r2SCAN gives O at the (20-21)[1-210] symmetric tilt grain boundary in hcp Ru (substituting for Ru 0.8 Å from the boundary plane, one solute atom per 0.72 nm²) (remark: this method missed its lab check) a segregation energy from interstitial solution in bulk ruthenium (negative when the solute is bound) of -1.00 eV.